At the r2SCAN level, Ti₄C₃ (C2/m) shows a real part of the dielectric constant at a wavelength of 633 nm of 5.3 and an imaginary part of the relative permittivity at 633 nm of 15. According to r2SCAN+rVV10, BaSrBiF₂ (I4mm) has a real part of the dielectric constant at a wavelength of 633 nm of 0.62 and an imaginary part of the relative permittivity at 633 nm of 0.39. At the r2SCAN level, Sr₂Pt₄AgZn₃ (P4̄m2) shows a real part of the dielectric constant at a wavelength of 633 nm of -4.0 and an imaginary part of the relative permittivity at 633 nm of 16. At the r2SCAN level, Ca₄RhPd₃ (P4/mmm) shows a real part of the dielectric constant at a wavelength of 633 nm of -11 and an imaginary part of the relative permittivity at 633 nm of 8.9. According to r2SCAN, Sc₂HfGe₂ (P4/mbm) has a real part of the dielectric constant at a wavelength of 633 nm of 8.0 and an imaginary part of the relative permittivity at 633 nm of 15. At the r2SCAN level, SrRhCuIn (R3m) shows a real part of the dielectric constant at a wavelength of 633 nm of -4.2 and an imaginary part of the relative permittivity at 633 nm of 9.8. According to r2SCAN, ScIrGa (Pnma) has a real part of the dielectric constant at a wavelength of 633 nm of 0.31 and an imaginary part of the relative permittivity at 633 nm of 18. According to r2SCAN, Sc₂MgNi₂ (P4/mbm) has a real part of the dielectric constant at a wavelength of 633 nm of -6.1 and an imaginary part of the relative permittivity at 633 nm of 14. According to r2SCAN, CrFeRh2 (Pmmm) has a real part of the dielectric constant at a wavelength of 633 nm of -6.1 and an imaginary part of the relative permittivity at 633 nm of 37. At the r2SCAN level, Mg₃Ru₂Ga₃ (P6̄2m) shows a real part of the dielectric constant at a wavelength of 633 nm of -2.0 and an imaginary part of the relative permittivity at 633 nm of 16. According to r2SCAN, VMn₂Zn (P4/mmm) has a real part of the dielectric constant at a wavelength of 633 nm of 5.6 and an imaginary part of the relative permittivity at 633 nm of 20. According to r2SCAN, ZrPdIn2 (Cmcm) has a real part of the dielectric constant at a wavelength of 633 nm of 4.1 and an imaginary part of the relative permittivity at 633 nm of 20. According to r2SCAN, TiTaS₃ (P2₁/m) has a real part of the dielectric constant at a wavelength of 633 nm of 3.3 and an imaginary part of the relative permittivity at 633 nm of 7.1. At the r2SCAN level, Sc₃CuGa₃ (C2/m) shows a real part of the dielectric constant at a wavelength of 633 nm of -1.8 and an imaginary part of the relative permittivity at 633 nm of 14. At the r2SCAN level, CuIn₅ (I4/mcm) shows a real part of the dielectric constant at a wavelength of 633 nm of -38 and an imaginary part of the relative permittivity at 633 nm of 22. At the r2SCAN level, Y₆Au₅Ga (Immm) shows a real part of the dielectric constant at a wavelength of 633 nm of -2.1 and an imaginary part of the relative permittivity at 633 nm of 10. At the r2SCAN level, Mg₃Cu₈In (R3m) shows a real part of the dielectric constant at a wavelength of 633 nm of -12 and an imaginary part of the relative permittivity at 633 nm of 15. At the r2SCAN level, MnIrZn₂ (I4/mmm) shows a real part of the dielectric constant at a wavelength of 633 nm of 6.3 and an imaginary part of the relative permittivity at 633 nm of 18. According to r2SCAN+rVV10, NbTe₃ (P2₁/m) has a real part of the dielectric constant at a wavelength of 633 nm of 9.0 and an imaginary part of the relative permittivity at 633 nm of 11. According to r2SCAN+rVV10, CaZr4Se8 (R-3m) has a real part of the dielectric constant at a wavelength of 633 nm of 10 and an imaginary part of the relative permittivity at 633 nm of 5.7. At the r2SCAN level, Mg₃In₄Ga (C2/m) shows a real part of the dielectric constant at a wavelength of 633 nm of -30 and an imaginary part of the relative permittivity at 633 nm of 22. According to r2SCAN, PtAg3Au4 (Immm) has a real part of the dielectric constant at a wavelength of 633 nm of -12 and an imaginary part of the relative permittivity at 633 nm of 11. According to r2SCAN+rVV10, Ga₂GeTe₄ (I4̄2m) has a real part of the dielectric constant at a wavelength of 633 nm of 13 and an imaginary part of the relative permittivity at 633 nm of 6.9. According to r2SCAN, Pd₆Pt₂Sb (Immm) has a real part of the dielectric constant at a wavelength of 633 nm of -9.3 and an imaginary part of the relative permittivity at 633 nm of 22. According to r2SCAN, SrCaCu₃ (Cmcm) has a real part of the dielectric constant at a wavelength of 633 nm of -6.4 and an imaginary part of the relative permittivity at 633 nm of 10. At the r2SCAN level, NbVWMo (F4̄3m) shows a real part of the dielectric constant at a wavelength of 633 nm of 2.3 and an imaginary part of the relative permittivity at 633 nm of 24. According to r2SCAN, ScPtIn₂ (Cmcm) has a real part of the dielectric constant at a wavelength of 633 nm of -0.52 and an imaginary part of the relative permittivity at 633 nm of 20. At the r2SCAN level, La₂Rh₅Zn₁₂ (R3̄m) shows a real part of the dielectric constant at a wavelength of 633 nm of -6.2 and an imaginary part of the relative permittivity at 633 nm of 18. According to r2SCAN, MoRhP₂ (P6₃/mmc) has a real part of the dielectric constant at a wavelength of 633 nm of 12 and an imaginary part of the relative permittivity at 633 nm of 18. At the r2SCAN level, WRu₄Ga₃ (R3̄m) shows a real part of the dielectric constant at a wavelength of 633 nm of 22 and an imaginary part of the relative permittivity at 633 nm of 22. At the r2SCAN level, La2ScPt3Si4 (P-4m2) shows a real part of the dielectric constant at a wavelength of 633 nm of 0.39 and an imaginary part of the relative permittivity at 633 nm of 16. According to r2SCAN, Y₂PtAl₆Ge₄ (R3̄m) has a real part of the dielectric constant at a wavelength of 633 nm of 13 and an imaginary part of the relative permittivity at 633 nm of 24.